First-principles data

Crystal  Space group  Theory  Remark  Result  lab value
W2SnO8  P2/c, no. 13  HSE06  -  lattice thermal conductivity along a at 300 K by the Boltzmann equation in HSE06 9.85 W/(m K); lattice thermal conductivity along b at 300 K by the Boltzmann equation in HSE06 7.64 W/(m K); lattice thermal conductivity along c at 300 K by the Boltzmann equation in HSE06 10.22 W/(m K); free path beyond which half of the heat is carried at 300 K by the Boltzmann equation in HSE06 94.6 nm; mean lattice thermal conductivity with one isotope of each element at 300 K by the Boltzmann equation in HSE06 8.94 W/(m K); share of the heat-carrying phonons' scattering that is by four-phonon collisions at 300 K by the Boltzmann equation in HSE06 3.8 %  -
MoLa3O6  R-3, no. 148  HSE06  without scattering by spins  lattice thermal conductivity along a at 300 K by the Boltzmann equation in HSE06 7.31 W/(m K); lattice thermal conductivity along b at 300 K by the Boltzmann equation in HSE06 7.31 W/(m K); lattice thermal conductivity along c at 300 K by the Boltzmann equation in HSE06 4.94 W/(m K); mean lattice thermal conductivity with one isotope of each element at 300 K by the Boltzmann equation in HSE06 6.54 W/(m K); lattice thermal conductivity in its best direction at 300 K by the Boltzmann equation in HSE06 7.31 W/(m K)  -
AuCuSe3S  P21/m, no. 11  HSE06  -  lattice thermal conductivity along a at 300 K by the Boltzmann equation in HSE06 1.69 W/(m K); lattice thermal conductivity along b at 300 K by the Boltzmann equation in HSE06 4.18 W/(m K); lattice thermal conductivity along c at 300 K by the Boltzmann equation in HSE06 4.56 W/(m K); free path beyond which half of the heat is carried at 300 K by the Boltzmann equation in HSE06 55.9 nm; mean lattice thermal conductivity with one isotope of each element at 300 K by the Boltzmann equation in HSE06 3.55 W/(m K); share of the heat-carrying phonons' scattering that is by four-phonon collisions at 300 K by the Boltzmann equation in HSE06 8.2 %  -
InGa5N6  Pmn21  HSE06  -  lattice thermal conductivity along a at 300 K by the Boltzmann equation in HSE06 84.49 W/(m K); lattice thermal conductivity along b at 300 K by the Boltzmann equation in HSE06 84.08 W/(m K); lattice thermal conductivity along c at 300 K by the Boltzmann equation in HSE06 98.07 W/(m K); free path beyond which half of the heat is carried at 300 K by the Boltzmann equation in HSE06 447.9 nm; mean lattice thermal conductivity with one isotope of each element at 300 K by the Boltzmann equation in HSE06 100.76 W/(m K); share of the heat-carrying phonons' scattering that is by four-phonon collisions at 300 K by the Boltzmann equation in HSE06 3.8 %  -
VSnMgO3F3  Pca21, no. 29  HSE06  without scattering by spins  lattice thermal conductivity along a at 300 K by the Boltzmann equation in HSE06 8.48 W/(m K); lattice thermal conductivity along b at 300 K by the Boltzmann equation in HSE06 4.81 W/(m K); lattice thermal conductivity along c at 300 K by the Boltzmann equation in HSE06 9.87 W/(m K); mean lattice thermal conductivity with one isotope of each element at 300 K by the Boltzmann equation in HSE06 7.89 W/(m K); lattice thermal conductivity in its best direction at 300 K by the Boltzmann equation in HSE06 9.87 W/(m K)  -
Nb3YO6  Cm, no. 8  HSE06  -  lattice thermal conductivity along a at 300 K by the Boltzmann equation in HSE06 8.41 W/(m K); lattice thermal conductivity along b at 300 K by the Boltzmann equation in HSE06 7.73 W/(m K); lattice thermal conductivity along c at 300 K by the Boltzmann equation in HSE06 7.00 W/(m K); free path beyond which half of the heat is carried at 300 K by the Boltzmann equation in HSE06 44.9 nm; mean lattice thermal conductivity with one isotope of each element at 300 K by the Boltzmann equation in HSE06 7.71 W/(m K); share of the heat-carrying phonons' scattering that is by four-phonon collisions at 300 K by the Boltzmann equation in HSE06 3.7 %  -
TiLa2O5  Pnma, no. 62  HSE06  -  lattice thermal conductivity along a at 300 K by the Boltzmann equation in HSE06 2.43 W/(m K); lattice thermal conductivity along b at 300 K by the Boltzmann equation in HSE06 5.15 W/(m K); lattice thermal conductivity along c at 300 K by the Boltzmann equation in HSE06 1.95 W/(m K); free path beyond which half of the heat is carried at 300 K by the Boltzmann equation in HSE06 20.6 nm; mean lattice thermal conductivity with one isotope of each element at 300 K by the Boltzmann equation in HSE06 3.19 W/(m K); share of the heat-carrying phonons' scattering that is by four-phonon collisions at 300 K by the Boltzmann equation in HSE06 8.7 %  -
Ga2LiCsS2Cl4  P31, no. 144  HSE06  -  lattice thermal conductivity along a at 300 K by the Boltzmann equation in HSE06 0.32 W/(m K); lattice thermal conductivity along b at 300 K by the Boltzmann equation in HSE06 0.32 W/(m K); lattice thermal conductivity along c at 300 K by the Boltzmann equation in HSE06 0.35 W/(m K); free path beyond which half of the heat is carried at 300 K by the Boltzmann equation in HSE06 10.2 nm; mean lattice thermal conductivity with one isotope of each element at 300 K by the Boltzmann equation in HSE06 0.33 W/(m K); share of the heat-carrying phonons' scattering that is by four-phonon collisions at 300 K by the Boltzmann equation in HSE06 23.9 %  -
La2ZnO4  Pnma  HSE06  -  lattice thermal conductivity along a at 300 K by the Boltzmann equation in HSE06 3.58 W/(m K); lattice thermal conductivity along b at 300 K by the Boltzmann equation in HSE06 4.35 W/(m K); lattice thermal conductivity along c at 300 K by the Boltzmann equation in HSE06 2.61 W/(m K); free path beyond which half of the heat is carried at 300 K by the Boltzmann equation in HSE06 53.6 nm; mean lattice thermal conductivity with one isotope of each element at 300 K by the Boltzmann equation in HSE06 3.52 W/(m K); share of the heat-carrying phonons' scattering that is by four-phonon collisions at 300 K by the Boltzmann equation in HSE06 7.3 %  -
HfGd2O5  Cmcm, no. 63  HSE06  without scattering by spins  lattice thermal conductivity along a at 300 K by the Boltzmann equation in HSE06 10.18 W/(m K); lattice thermal conductivity along b at 300 K by the Boltzmann equation in HSE06 7.15 W/(m K); lattice thermal conductivity along c at 300 K by the Boltzmann equation in HSE06 11.83 W/(m K); mean lattice thermal conductivity with one isotope of each element at 300 K by the Boltzmann equation in HSE06 9.76 W/(m K); lattice thermal conductivity in its best direction at 300 K by the Boltzmann equation in HSE06 11.83 W/(m K)  -
alpha-BeO  -  HSE06  -  lattice thermal conductivity along a at 300 K by the Boltzmann equation in HSE06 390.34 W/(m K); lattice thermal conductivity along b at 300 K by the Boltzmann equation in HSE06 390.34 W/(m K); lattice thermal conductivity along c at 300 K by the Boltzmann equation in HSE06 386.10 W/(m K); free path beyond which half of the heat is carried at 300 K by the Boltzmann equation in HSE06 104.7 nm; mean lattice thermal conductivity with one isotope of each element at 300 K by the Boltzmann equation in HSE06 396.16 W/(m K); share of the heat-carrying phonons' scattering that is by four-phonon collisions at 300 K by the Boltzmann equation in HSE06 5.0 %  thermal conductivity 370 W/(m K) (bromellite, in the basal plane), thermal conductivity 220 W/(m K)